Relaxed structures from a DFT study of interstitial O near the interface of SiO2 on the polar faces of 4H-SiC

They can include metastable forms and reference structures, such as a clean host or a free molecule. Learned potentials proposed many of the starting structures, and made any amorphous part.

A periodic cell (C91H8O64Si120, charge -1, net moment 1 μB), relaxed in r2SCAN:
283
Lattice="11.0972 0 0 -0.4268 11.089 0 -0.8096 0.6209 25.9901" pbc="T T T"
C 4.065 4.646 0.457
C 4.93 1.642 0.593
C 3.173 7.628 0.592
C 10.837 0.103 0.711
C 7.96 1.043 0.695
C 1.883 2.388 0.703
C 7.037 3.9 0.738
C 0.976 5.302 0.71
C 6.171 6.859 0.657
C 8.285 9.015 0.658
C 5.306 9.812 0.735
C 2.312 10.56 0.705
C 10.013 3.053 0.756
C 9.186 6.063 0.795
C 0.179 8.283 0.766
Si 2.763 5.858 1.148
Si 3.624 2.915 1.171
Si 7.044 10.312 1.221
Si 1.44 0.663 1.312
Si 6.594 2.186 1.294
Si 5.738 5.133 1.267
Si 7.858 7.318 1.328
Si 4.887 8.077 1.291
Si 1.889 8.817 1.292
Si 9.982 9.496 1.346
Si 4.033 11.044 1.3
Si 0.606 3.574 1.362
Si 8.739 4.316 1.368
Si -0.224 6.585 1.419
Si 9.633 1.361 1.467
C 3.619 2.927 3.083
C 2.754 5.847 3.105
C 7.051 10.294 3.13
C 1.439 0.662 3.178
C 6.598 2.163 3.174
C 0.62 3.606 3.241
C 8.739 4.353 3.243
C 5.732 5.109 3.171
C 7.878 7.314 3.214
C 4.889 8.06 3.168
C 1.896 8.798 3.179
C 10.002 9.518 3.232
C 4.035 11.04 3.181
C 9.595 1.387 3.305
C -0.222 6.57 3.272
Si 3.143 1.216 3.71
Si 6.213 0.432 3.758
Si 5.307 3.38 3.802
Si 2.339 4.13 3.799
Si 7.44 5.588 3.839
Si 4.452 6.337 3.797
Si 1.497 7.068 3.834
Si 6.592 8.568 3.803
Si 3.603 9.274 3.775
Si 0.623 10.026 3.842
Si 0.206 1.89 3.889
Si 8.295 2.627 3.871
Si 10.45 4.839 3.878
Si 9.585 7.801 3.87
Si 8.727 10.748 3.87
C 3.127 1.221 5.546
C 6.218 0.41 5.628
C 5.311 3.364 5.72
C 2.351 4.119 5.724
C 7.444 5.584 5.736
C 4.46 6.337 5.716
C 1.499 7.075 5.74
C 6.595 8.553 5.714
C 3.608 9.266 5.663
C 0.629 10.024 5.749
C 0.202 1.882 5.779
C 8.289 2.62 5.762
C 10.446 4.839 5.763
C 9.588 7.799 5.76
C 8.725 10.741 5.763
Si 4.026 11.044 5.919
Si 1.51 0.662 6.369
Si 9.577 1.385 6.378
Si 6.57 2.112 6.365
Si 3.615 2.859 6.36
Si 0.647 3.616 6.374
Si 8.728 4.348 6.367
Si 5.73 5.096 6.351
Si 2.765 5.84 6.375
Si -0.21 6.571 6.366
Si 7.868 7.317 6.353
Si 4.891 8.07 6.352
Si 1.92 8.809 6.377
Si 10.018 9.526 6.386
Si 7.006 10.268 6.369
O 4.228 0.347 7.441
C 5.727 5.101 8.247
C 7.864 7.329 8.239
C 1.511 0.659 8.301
C 9.578 1.387 8.262
C 6.562 2.103 8.277
C 3.623 2.868 8.309
C 0.651 3.619 8.264
C 8.73 4.35 8.254
C 2.763 5.843 8.285
C -0.209 6.58 8.251
C 4.889 8.067 8.268
C 1.924 8.811 8.293
C 10.02 9.536 8.282
C 7.01 10.277 8.284
C 4.045 11.008 8.747
Si 6.991 3.845 8.845
Si 9.163 6.11 8.832
Si 7.871 0.912 8.927
Si 1.922 2.392 8.943
Si 10.043 3.103 8.856
Si 4.03 4.603 8.926
Si 1.057 5.342 8.913
Si 6.163 6.824 8.89
Si 3.194 7.568 8.93
Si 0.206 8.301 8.907
Si 8.303 9.047 8.903
Si -0.652 11.27 8.91
Si 5.355 9.74 9.015
Si 4.898 1.697 9.112
Si 2.289 10.5 9.074
C 10.05 3.1 10.727
C 6.986 3.851 10.71
C 9.159 6.121 10.689
C 4.034 4.618 10.849
C 1.051 5.346 10.834
C 6.163 6.832 10.802
C 0.193 8.297 10.81
C 8.296 9.053 10.81
C -0.669 11.281 10.818
C 7.871 0.927 10.855
C 1.912 2.409 10.867
C 3.189 7.579 10.852
C 5.32 9.774 10.909
C 2.286 10.516 10.935
C 4.889 1.697 11.008
Si 8.732 4.358 11.126
Si 5.769 5.095 11.413
Si -0.261 6.563 11.413
Si 7.881 7.305 11.403
Si 10.014 9.548 11.416
Si 1.453 0.687 11.475
Si 9.586 1.431 11.473
Si 6.62 2.18 11.519
Si 0.603 3.624 11.478
Si 2.761 5.851 11.477
Si 4.9 8.053 11.51
Si 1.882 8.788 11.485
Si 7.029 10.283 11.485
Si 3.593 2.925 11.567
Si 4.015 11.007 11.55
C 8.736 4.339 12.855
C 1.467 0.687 13.33
C 5.813 5.08 13.304
C -0.289 6.537 13.321
C 7.898 7.275 13.309
C 10.016 9.564 13.294
C 0.561 3.632 13.442
C 2.776 5.86 13.392
C 1.868 8.784 13.359
C 7.026 10.282 13.374
C 9.585 1.458 13.466
C 6.633 2.182 13.451
C 3.575 2.932 13.527
C 4.915 8.049 13.454
C 4.017 10.98 13.466
Si 7.636 5.443 13.828
Si 8.362 2.886 13.93
Si 10.194 4.801 13.879
Si 1.41 7.062 13.943
Si 9.594 7.819 13.871
Si 0.612 10.047 13.935
Si 6.173 0.427 14.012
Si 3.159 1.153 14.017
Si 0.219 1.885 14.037
Si 5.349 3.416 14.01
Si 4.547 6.295 13.959
Si 6.661 8.527 13.999
Si 8.732 10.784 13.966
Si 2.24 4.2 14.082
Si 3.552 9.213 14.08
C 8.727 4.421 15.182
H 1.238 7.108 15.391
O 9.54 7.95 15.508
O 6.055 0.412 15.629
O 5.514 3.628 15.646
O 4.773 6.159 15.595
O 6.99 8.563 15.636
O 0.657 10.219 15.586
O 8.741 10.524 15.602
O 2.952 1.034 15.651
O 0.42 1.675 15.707
O 1.984 4.487 15.7
O 3.321 8.942 15.7
Si 8.49 9.011 16.161
Si 1.521 0.555 16.266
H 8.711 4.471 16.268
Si 5.176 4.916 16.564
H 10.404 1.762 17.112
Si 2.39 5.133 17.134
Si 6.222 0.747 17.181
O 2.434 6.749 17.151
Si 3.078 8.242 17.153
O 7.446 1.789 17.326
O 3.87 4.569 17.456
O 6.264 5.29 17.698
O 8.751 8.963 17.732
O 4.887 1.461 17.778
O 4.546 8.17 17.815
O 6.081 10.411 17.916
O 1.22 11.513 17.868
O 10.014 1.542 17.972
O 2.099 9.111 18.109
O 1.481 4.57 18.35
Si 8.601 2.161 18.394
O 8.713 3.783 18.53
O 8.941 6.487 18.715
Si 5.571 9.066 18.668
Si 8.384 7.992 18.965
Si 1.472 10.33 18.972
O 6.773 8.068 19.083
Si 4.553 2.215 19.177
O 2.988 2.596 19.302
Si 5.879 5.041 19.293
O 5.483 3.485 19.454
Si 8.7 5.082 19.499
Si 1.875 3.696 19.671
O 0.05 10.011 19.655
O 8.144 1.456 19.778
H 4.832 5.935 19.776
O 4.822 9.544 20.002
O 0.524 2.985 20.217
O 7.231 5.231 20.166
O 2.485 10.675 20.211
O 4.959 1.157 20.319
O 9.038 8.589 20.302
O 9.812 4.878 20.644
Si 4.042 10.761 20.701
Si 10.084 9.7 20.83
O 2.43 4.656 20.88
Si 8.659 1.175 21.279
Si -0.519 3.608 21.306
O 9.252 11.002 21.306
O 9.504 2.491 21.72
O 1.034 6.708 21.728
O -0.23 9.042 22.082
O 7.343 0.93 22.202
Si 1.645 5.266 22.17
O 4.518 10.656 22.243
O 0.41 4.23 22.501
Si 0.189 7.643 22.75
Si 5.622 11.528 23.071
O 9.957 6.806 23.185
O 2.532 5.55 23.486
O 5.224 1.594 23.802
O 1.145 7.91 24.029
O 8.845 4.463 24.066
O 4.076 3.709 24.163
O 3.94 8.18 24.237
O 6.676 8.253 24.221
O 2.62 1.576 24.308
O 9.767 2.036 24.282
O 5.09 5.99 24.261
O 2.381 10.11 24.281
O 8.705 10.374 24.275
O 6.165 10.663 24.305
O -0.006 11.239 24.284
Si 9.587 5.882 24.457
Si 3.683 5.19 24.577
Si 4.062 2.217 24.71
Si 2.446 8.561 24.741
Si 5.33 7.511 24.784
Si 7.324 9.663 24.804
Si 9.626 11.623 24.846
Si 1.495 11.315 24.857
Si 8.803 3.127 25.02
O 7.45 2.148 25.285
O -0.095 5.678 25.265
O 8.537 6.763 25.332
H 0.975 3.039 25.599
H 6.271 4.529 25.634
H 4.464 10.436 25.633
H -0.667 8.848 25.662

A periodic cell (C91H8O64Si120, charge +2), relaxed in r2SCAN:
283
Lattice="11.0972 0 0 -0.4268 11.089 0 -0.8096 0.6209 25.9901" pbc="T T T"
C 4.078 4.618 0.481
C 4.941 1.624 0.629
C 6.203 6.82 0.628
C 3.19 7.604 0.585
C 10.864 0.093 0.748
C 7.977 1.02 0.717
C 1.898 2.366 0.749
C 0.988 5.283 0.708
C 8.29 9.004 0.677
C 5.318 9.799 0.742
C 2.327 10.545 0.731
C 10.029 3.03 0.773
C 7.054 3.859 0.754
C 9.208 6.041 0.797
C 0.192 8.268 0.785
Si 2.77 5.837 1.132
Si 3.636 2.888 1.209
Si 5.762 5.103 1.246
Si 4.928 8.037 1.22
Si 7.048 10.303 1.232
Si 6.608 2.151 1.325
Si 7.878 7.294 1.311
Si 1.909 8.801 1.283
Si 4.043 11.031 1.307
Si 1.468 0.645 1.358
Si 0.616 3.563 1.365
Si 8.756 4.293 1.368
Si -0.206 6.565 1.419
Si 9.992 9.484 1.351
Si 9.647 1.347 1.476
C 2.764 5.833 3.112
C 4.956 7.994 3.087
C 6.6 2.124 3.227
C 3.627 2.885 3.152
C 5.754 5.078 3.162
C 7.905 7.29 3.205
C 1.915 8.794 3.205
C 10.01 9.508 3.246
C 7.039 10.293 3.175
C 4.04 11.021 3.215
C 1.473 0.659 3.258
C 9.608 1.373 3.32
C 0.628 3.599 3.254
C 8.75 4.336 3.251
C -0.198 6.562 3.284
Si 3.693 9.222 3.603
Si 6.17 0.405 3.841
Si 3.181 1.176 3.841
Si 5.319 3.366 3.821
Si 2.344 4.121 3.807
Si 7.455 5.572 3.83
Si 4.477 6.298 3.762
Si 1.517 7.069 3.833
Si 6.631 8.539 3.776
Si 0.208 1.892 3.911
Si 8.303 2.616 3.876
Si 10.456 4.834 3.879
Si 9.599 7.791 3.868
Si 0.619 10.025 3.865
Si 8.727 10.741 3.883
C 3.945 8.972 5.417
C 5.307 3.363 5.735
C 2.324 4.169 5.729
C 7.453 5.58 5.733
C 4.477 6.271 5.692
C 6.651 8.541 5.7
C 6.1 0.375 5.759
C 3.135 1.255 5.764
C 0.173 1.919 5.792
C 8.279 2.622 5.765
C 10.446 4.863 5.766
C 1.53 7.142 5.753
C 9.595 7.81 5.762
C 0.536 10.071 5.779
C 8.677 10.765 5.772
O 3.133 9.763 6.146
Si 1.433 0.713 6.425
Si 9.557 1.401 6.395
Si 6.576 2.141 6.391
Si 3.59 2.964 6.398
Si 0.628 3.646 6.391
Si 8.729 4.355 6.376
Si 5.759 5.068 6.363
Si 2.769 5.866 6.395
Si -0.226 6.584 6.387
Si 7.901 7.294 6.365
Si 5.051 7.894 6.399
Si 9.937 9.547 6.411
Si 6.988 10.266 6.407
Si 4.42 0.213 6.539
Si 1.633 8.827 6.537
C 5.717 5.121 8.245
C 7.849 7.338 8.239
C 1.453 0.693 8.307
C 9.557 1.402 8.266
C 6.564 2.138 8.271
C 3.598 2.914 8.299
C 0.63 3.645 8.268
C 8.721 4.364 8.251
C 2.747 5.863 8.284
C -0.227 6.596 8.259
C 4.864 8.082 8.252
C 1.853 8.819 8.347
C 9.98 9.548 8.295
C 6.991 10.288 8.29
C 4.009 11.075 8.355
Si 9.147 6.117 8.847
Si 7.858 0.93 8.939
Si 10.025 3.117 8.872
Si 6.987 3.87 8.857
Si 4.021 4.631 8.943
Si 1.038 5.36 8.935
Si 6.157 6.835 8.914
Si 3.164 7.576 8.937
Si 8.271 9.055 8.928
Si 5.295 9.806 8.941
Si -0.692 11.282 8.937
Si 4.872 1.708 9.006
Si 1.892 2.427 8.953
Si 0.14 8.307 8.965
Si 2.29 10.561 8.974
C 10.034 3.109 10.731
C 6.969 3.863 10.704
C 9.144 6.132 10.692
C 7.858 0.936 10.843
C 4.02 4.63 10.841
C 1.034 5.361 10.837
C 6.147 6.846 10.798
C 3.173 7.589 10.833
C 0.163 8.309 10.831
C 8.273 9.059 10.814
C 5.286 9.8 10.835
C 2.303 10.545 10.838
C -0.689 11.289 10.821
C 4.863 1.678 10.906
C 1.891 2.428 10.851
Si 8.715 4.369 11.132
Si 1.447 0.697 11.448
Si 5.753 5.108 11.418
Si -0.279 6.571 11.438
Si 7.863 7.314 11.418
Si 9.986 9.561 11.438
Si 9.567 1.441 11.488
Si 6.593 2.182 11.491
Si 3.58 2.925 11.542
Si 0.585 3.639 11.49
Si 2.746 5.862 11.485
Si 4.881 8.077 11.493
Si 1.874 8.816 11.457
Si 6.999 10.294 11.47
Si 4.002 11.017 11.516
C 8.723 4.35 12.855
C 1.457 0.695 13.294
C 5.799 5.095 13.291
C -0.305 6.547 13.33
C 7.882 7.284 13.307
C 1.858 8.812 13.321
C 9.995 9.575 13.297
C 7.001 10.294 13.35
C 6.604 2.191 13.412
C 0.547 3.642 13.433
C 2.765 5.877 13.383
C 4.901 8.069 13.424
C 4.001 10.995 13.424
C 9.566 1.467 13.458
C 3.564 2.939 13.49
Si 7.616 5.453 13.831
Si 8.337 2.893 13.921
Si 10.178 4.807 13.889
Si 1.402 7.088 13.934
Si 9.575 7.831 13.886
Si 0.598 10.063 13.923
Si 6.15 0.441 13.998
Si 3.145 1.163 13.996
Si 0.208 1.891 14.03
Si 5.331 3.429 13.998
Si 4.537 6.314 13.955
Si 6.643 8.542 13.995
Si 8.707 10.793 13.968
Si 2.227 4.213 14.078
Si 3.537 9.23 14.066
C 8.698 4.424 15.178
H 1.239 7.163 15.379
O 9.515 7.963 15.511
O 6.034 0.437 15.606
O 2.944 1.041 15.622
O 5.5 3.643 15.622
O 4.781 6.177 15.577
O 6.968 8.577 15.621
O 0.652 10.233 15.563
O 8.708 10.535 15.594
O 0.42 1.682 15.682
O 1.966 4.501 15.684
O 3.309 8.948 15.673
Si 8.463 9.025 16.172
Si 1.518 0.564 16.261
H 8.675 4.466 16.263
Si 5.169 4.93 16.558
H 10.402 1.787 17.135
Si 2.375 5.144 17.13
O 2.421 6.76 17.115
Si 3.067 8.253 17.142
Si 6.214 0.747 17.173
O 7.44 1.787 17.315
O 3.857 4.577 17.428
O 6.259 5.298 17.682
O 8.735 8.974 17.735
O 4.877 1.448 17.774
O 4.535 8.178 17.796
O 1.64 0.434 17.856
O 6.081 10.4 17.878
O 10.001 1.531 17.976
O 2.084 9.124 18.084
O 1.475 4.58 18.346
Si 8.59 2.162 18.393
O 8.708 3.784 18.515
O 8.938 6.489 18.706
Si 5.568 9.066 18.653
Si 8.375 7.989 18.965
Si 1.464 10.336 18.964
O 6.763 8.063 19.071
Si 4.546 2.217 19.168
O 2.981 2.597 19.281
Si 5.874 5.046 19.283
O 5.478 3.488 19.425
Si 8.694 5.083 19.489
O 0.043 10.018 19.648
Si 1.869 3.692 19.662
O 8.133 1.462 19.782
H 4.822 5.938 19.76
O 4.828 9.561 19.986
O 0.518 2.984 20.212
O 7.225 5.232 20.156
O 2.482 10.676 20.199
O 4.951 1.171 20.325
O 9.031 8.588 20.301
O 9.801 4.873 20.642
Si 4.039 10.768 20.685
Si 10.076 9.701 20.819
O 2.43 4.641 20.883
Si 8.658 1.175 21.275
Si -0.528 3.604 21.296
O 9.246 10.999 21.316
O 9.502 2.486 21.738
O 1.054 6.705 21.734
O -0.234 9.042 22.078
O 7.349 0.925 22.22
Si 1.64 5.25 22.162
O 4.509 10.655 22.237
O 0.395 4.231 22.502
Si 0.194 7.644 22.729
Si 5.625 11.506 23.059
O 9.973 6.796 23.191
O 2.523 5.519 23.501
O 5.239 1.55 23.851
O 1.145 7.915 24.027
O 8.839 4.452 24.096
O 4.102 3.685 24.2
O 3.961 8.16 24.24
O 6.714 8.223 24.228
O 9.794 2.024 24.311
O 5.098 5.956 24.26
O 2.417 10.105 24.318
O 8.724 10.362 24.318
O 6.166 10.63 24.302
O 0.01 11.208 24.316
O 2.622 1.575 24.353
Si 9.608 5.866 24.447
Si 3.685 5.166 24.564
Si 4.077 2.193 24.724
Si 5.358 7.479 24.749
Si 2.46 8.541 24.714
Si 7.332 9.649 24.799
Si 1.511 11.301 24.867
Si 9.646 11.611 24.861
Si 8.816 3.108 25.026
O 7.469 2.118 25.317
O -0.08 5.645 25.276
O 8.577 6.755 25.347
H 1.002 2.997 25.643
H 6.28 4.458 25.648
H 4.484 10.463 25.639
H -0.641 8.833 25.679

A periodic cell (C91H8O64Si120), relaxed in r2SCAN:
283
Lattice="11.0972 0 0 -0.4268 11.089 0 -0.8096 0.6209 25.9901" pbc="T T T"
C 4.053 4.608 0.495
C 3.16 7.592 0.598
C 7.951 1.012 0.735
C 4.916 1.599 0.66
C 0.959 5.273 0.714
C 6.16 6.823 0.661
C 8.259 9.002 0.692
C 10.843 0.086 0.761
C 1.878 2.356 0.759
C 10.004 3.023 0.778
C 7.022 3.851 0.765
C 9.168 6.032 0.797
C 0.153 8.255 0.763
C 5.289 9.79 0.78
C 2.305 10.529 0.753
Si 3.616 2.875 1.235
Si 2.743 5.825 1.153
Si 6.583 2.142 1.35
Si 5.734 5.098 1.274
Si 7.843 7.29 1.334
Si 4.88 8.039 1.283
Si 1.864 8.778 1.298
Si 7.018 10.295 1.268
Si 1.454 0.635 1.382
Si 0.595 3.553 1.378
Si 8.724 4.286 1.379
Si -0.244 6.554 1.414
Si 9.967 9.471 1.364
Si 4.014 11.006 1.38
Si 9.624 1.338 1.491
C 2.737 5.817 3.11
C 4.893 8.002 3.148
C 6.578 2.116 3.239
C 3.614 2.879 3.161
C 5.728 5.077 3.176
C 7.865 7.292 3.219
C 1.862 8.756 3.171
C 9.986 9.497 3.246
C 7.017 10.287 3.197
C 1.467 0.648 3.269
C 9.592 1.364 3.328
C 0.607 3.586 3.258
C 8.719 4.326 3.252
C -0.249 6.538 3.266
C 4.007 10.976 3.287
Si 5.304 3.365 3.84
Si 2.328 4.111 3.817
Si 7.43 5.571 3.845
Si 4.446 6.295 3.799
Si 1.461 7.032 3.834
Si 6.58 8.54 3.821
Si 3.586 9.175 3.758
Si 6.147 0.398 3.875
Si 3.181 1.173 3.885
Si 0.201 1.873 3.921
Si 8.286 2.606 3.887
Si 10.425 4.816 3.884
Si 9.569 7.78 3.876
Si 0.612 9.998 3.865
Si 8.715 10.727 3.895
C 3.549 8.858 5.589
C 5.321 3.381 5.749
C 2.312 4.17 5.729
C 7.44 5.59 5.742
C 4.458 6.275 5.709
C 1.404 7.003 5.73
C 6.593 8.551 5.728
C 6.176 0.436 5.776
C 3.159 1.352 5.782
C 0.194 1.887 5.795
C 8.298 2.627 5.771
C 10.412 4.82 5.764
C 9.575 7.795 5.761
C 0.62 10.008 5.755
C 8.712 10.746 5.778
O 3.236 10.119 6.151
Si 1.494 0.672 6.4
Si 9.578 1.388 6.389
Si 6.608 2.166 6.393
Si 3.591 3.007 6.402
Si 0.627 3.626 6.38
Si 8.718 4.353 6.376
Si 5.739 5.094 6.363
Si 2.735 5.861 6.372
Si -0.258 6.54 6.368
Si 7.869 7.323 6.361
Si 4.929 7.96 6.37
Si 1.852 8.696 6.36
Si 10.009 9.524 6.388
Si 7.005 10.268 6.406
Si 4.508 0.322 6.549
C -0.218 6.59 8.249
C 7.865 7.348 8.241
C 1.489 0.688 8.291
C 9.581 1.404 8.264
C 6.592 2.163 8.282
C 3.62 2.938 8.31
C 0.645 3.642 8.262
C 8.733 4.374 8.256
C 5.731 5.138 8.253
C 2.758 5.869 8.278
C 4.888 8.095 8.263
C 1.918 8.807 8.261
C 10.018 9.547 8.278
C 7.021 10.299 8.295
C 4.07 11.136 8.387
Si 9.164 6.13 8.839
Si 7.88 0.941 8.93
Si 1.917 2.425 8.933
Si 10.042 3.122 8.859
Si 7.002 3.891 8.858
Si 4.034 4.652 8.937
Si 1.053 5.364 8.914
Si 6.169 6.859 8.901
Si 3.189 7.589 8.915
Si 0.206 8.314 8.899
Si 8.305 9.062 8.909
Si 5.317 9.825 8.93
Si 2.344 10.549 8.912
Si -0.655 11.279 8.91
Si 4.902 1.738 9.022
C 10.053 3.116 10.723
C 6.989 3.877 10.71
C 9.164 6.141 10.688
C 7.879 0.947 10.842
C 1.914 2.433 10.843
C 4.04 4.644 10.845
C 1.055 5.365 10.828
C 6.169 6.857 10.799
C 3.196 7.593 10.827
C 0.199 8.317 10.794
C 8.3 9.067 10.806
C 5.312 9.81 10.837
C 2.332 10.547 10.807
C -0.663 11.295 10.806
C 4.889 1.701 10.925
Si 8.738 4.378 11.124
Si 1.477 0.697 11.42
Si 5.774 5.122 11.413
Si -0.253 6.584 11.408
Si 7.886 7.323 11.404
Si 1.901 8.824 11.428
Si 10.019 9.564 11.407
Si 9.592 1.446 11.467
Si 6.618 2.196 11.488
Si 3.6 2.939 11.533
Si 0.607 3.644 11.469
Si 2.765 5.874 11.471
Si 4.902 8.086 11.477
Si 7.024 10.302 11.455
Si 4.024 11.027 11.494
C 8.743 4.36 12.849
C 1.481 0.7 13.28
C 5.818 5.105 13.295
C -0.282 6.558 13.312
C 7.903 7.294 13.301
C 1.88 8.821 13.305
C 10.02 9.581 13.278
C 7.023 10.301 13.345
C 9.589 1.474 13.448
C 6.628 2.201 13.418
C 0.568 3.649 13.425
C 2.783 5.885 13.379
C 4.92 8.078 13.422
C 4.021 11.004 13.416
C 3.582 2.949 13.492
Si 7.641 5.462 13.823
Si 8.364 2.903 13.912
Si 10.201 4.818 13.873
Si 4.554 6.323 13.946
Si 1.421 7.099 13.914
Si 9.599 7.838 13.865
Si 0.621 10.068 13.9
Si 8.733 10.799 13.948
Si 6.171 0.448 13.984
Si 3.165 1.17 13.983
Si 0.23 1.896 14.009
Si 5.351 3.437 13.991
Si 6.663 8.549 13.981
Si 3.557 9.239 14.049
Si 2.245 4.221 14.064
C 8.729 4.435 15.174
H 1.256 7.177 15.36
O 9.54 7.969 15.497
O 0.67 10.234 15.548
O 6.049 0.439 15.599
O 2.959 1.046 15.615
O 5.511 3.648 15.624
O 4.784 6.187 15.578
O 6.988 8.584 15.616
O 8.736 10.54 15.582
O 0.432 1.683 15.672
O 1.982 4.503 15.68
O 3.322 8.96 15.666
Si 1.531 0.565 16.24
Si 8.486 9.028 16.15
H 8.71 4.478 16.26
Si 5.178 4.938 16.547
H 10.395 1.765 17.116
Si 2.387 5.149 17.119
O 2.429 6.766 17.115
Si 3.071 8.26 17.125
Si 6.215 0.753 17.16
O 7.439 1.793 17.323
O 3.869 4.588 17.431
O 6.265 5.304 17.68
O 8.749 8.97 17.719
O 1.642 0.432 17.842
O 4.877 1.456 17.763
O 4.533 8.188 17.797
O 6.08 10.412 17.879
O 10.003 1.531 17.97
O 2.083 9.122 18.076
O 1.486 4.59 18.341
Si 8.593 2.157 18.396
O 8.71 3.778 18.529
Si 5.571 9.074 18.647
O 8.939 6.485 18.706
Si 8.381 7.991 18.948
Si 1.466 10.339 18.952
O 6.769 8.07 19.056
Si 4.547 2.221 19.158
O 2.982 2.603 19.279
Si 5.873 5.049 19.275
O 5.479 3.492 19.422
Si 8.693 5.082 19.494
Si 1.87 3.701 19.658
O 0.05 10.025 19.655
O 8.139 1.45 19.783
H 4.823 5.941 19.756
O 4.84 9.564 19.987
O 0.515 2.994 20.198
O 7.221 5.237 20.154
O 2.491 10.679 20.182
O 4.955 1.173 20.31
O 9.036 8.588 20.284
O 9.796 4.872 20.65
Si 4.044 10.772 20.682
Si 10.079 9.695 20.823
O 2.427 4.642 20.885
Si 8.652 1.165 21.284
Si -0.529 3.599 21.297
O 9.24 10.987 21.318
O 9.506 2.476 21.729
O 1.037 6.688 21.744
O -0.242 9.02 22.076
O 7.337 0.927 22.22
Si 1.64 5.241 22.176
O 4.503 10.665 22.232
O 0.399 4.21 22.5
Si 0.178 7.625 22.748
Si 5.611 11.513 23.076
O 9.95 6.779 23.194
O 2.521 5.502 23.508
O 5.214 1.555 23.852
O 1.131 7.898 24.033
O 8.825 4.43 24.089
O 4.083 3.672 24.229
O 3.933 8.154 24.245
O 9.762 2.007 24.313
O 5.074 5.956 24.284
O 6.674 8.226 24.251
O 2.384 10.092 24.327
O 8.697 10.356 24.329
O 6.147 10.631 24.306
O -0.009 11.207 24.331
O 2.609 1.557 24.366
Si 9.577 5.851 24.458
Si 3.668 5.154 24.601
Si 2.437 8.532 24.744
Si 4.059 2.178 24.762
Si 5.322 7.48 24.788
Si 7.304 9.648 24.827
Si 1.492 11.291 24.901
Si 9.626 11.601 24.886
Si 8.792 3.095 25.041
O 7.443 2.108 25.326
O -0.108 5.641 25.274
O 8.522 6.726 25.337
H 0.988 2.986 25.654
H 6.246 4.449 25.66
H -0.706 8.824 25.659
H 4.442 10.453 25.678
